Simulation summary

Formula	Symmetry	Case	Method	Density of states N(E) averaged over approximately EF ± 0.4 eV [states/eV per atom]
ZrSi2	Cmcm	-	r2SCAN	0.255
CaNi3Cu2	P6/mmm	-	PBEsol	0.960
Mo₄GaGeC₂	P6̄m2, #187	Si_{Ge}, 1 in 4	HSE06	0.422
CaIn₂SnTe₄	P2/m, #10	neutral Teᵢ, 32-atom cell	HSE06	0.324